[HSE06] Ba2RuSnO6 (Fm-3m): max. atomic spin moment m_s = 1.322 μB
[r2SCAN] wurtzite cadmium selenide (P63mc), C substituting for Se, 1 in 18 (remark: doubtful): max. atomic spin moment m_s = 0.967 μB
[r2SCAN] rhombohedral lanthanum aluminate, Ru substituting for Al, 1 in 8 (remark: doubtful: the run may have ended in a false, metastable or unconverged electronic or spin state): max. atomic spin moment m_s = 0.650 μB
[PBEsol] cubic ReRb2Br6 (Fm-3m) (remark: not the ground state): max. atomic spin moment m_s = 2.035 μB
[r2SCAN+D3(BJ)] orthorhombic CuSiO3 (copper metasilicate) (Pmma) (remark: not the ground state): max. atomic spin moment m_s = 0.722 μB
[r2SCAN+D3(BJ)] monoclinic Al2In3NP4 (Cm), neutral In interstitial, 30-atom cell (remark: doubtful: the result may have an error that comes from the set-up or the analysis): max. atomic spin moment m_s = 0.062 μB
[r2SCAN] orthorhombic NiF2 (nickel fluoride) (Cmmm): max. atomic spin moment m_s = 1.739 μB [expt.: NiF2 (rutile, P42/mnm): ordered moment 2 μB (for Ni)]
[PBEsol] elpasolite HoNaRb2F6: max. atomic spin moment m_s = 3.856 μB